First-principles data

crystal; symmetry; system; theory; remark; result
ordered Sc₀.₂₅Ga₀.₇₅N; Cm, monoclinic; Ga on the N site, Wyckoff site 2a, x = 0.31, y = 0, z = 0.3; HSE06; further charges may be stable; "ε(+/0) − E_v 2.01 eV; donor ionization energy (+/0) 1.38 eV; acceptor ionization energy (0/-) 2.59 eV; E_c − ε(0/-) 0.80 eV; ε(-/2-) − E_v 3.01 eV; E_c − ε(-/2-) 0.38 eV"
wurtzite zinc oxide; -; Li at an interstitial site, in the growth limit that most favours this defect; r²SCAN with HSE06 band edges; -; formation energy (E_F = E_g/2) -0.25 eV
A-lanthana; -; native O interstitial; DD-RSH-CAM; -; "zero-phonon line for electron capture in charge state +1 4.95 eV; Franck–Condon shift for electron capture at charge +1 1.38 eV; photoluminescence peak energy for radiative recombination of a conduction-band electron with the defect in charge state +1 3.57 eV; PL band width W(300 K) for electron capture by the +1 state 0.93 eV"
MgGeN₂ (magnesium germanium nitride); I4̄2d, tetragonal; Sb-for-Ge substitution, at the chemical potentials of the host's decomposition phases; r²SCAN with HSE06 band edges; -; formation energy (E_F = E_g/2) 1.95 eV
sigma-Nb₂Al; -; (110) facet, outermost layer half a layer of Al, subsurface Nb; r²SCAN; -; work function Φ 4.22 eV
Ta5Sb4; I4/m; (100) surface, ending in Sb over Ta; r²SCAN; -; directionally averaged tensile surface stress 0.8 N/m
Rb2 S4 Sr1 Th1; P2/m, monoclinic; Sr vacancy, in the growth limit that most favours this defect; r²SCAN+rVV10 with HSE06 band edges; further charges may be stable; energy of formation for net charge -2 with the electron chemical potential at the VBM 5.15 eV
Sr₂SnO₄ (strontium orthostannate); Cmce, orthorhombic; Al-for-Sn substitution; r²SCAN with HSE06 band edges; further charges may be stable; "acceptor ionization energy (0/-) 1.48 eV; E_c − ε(0/-) 3.13 eV"